DFT results

formula & space group & case & functional & remark & result \\
\hline
SnPS3 & - & Tl substituting for Sn in a sheet, 25% Tl & SCAN & doubtful & IP 5.71 eV \\
La4GeP2 & Cmcm & (010) surface, 13.7 Å film & vdW-DF3-opt2 & - & work function φ 3.05 eV \\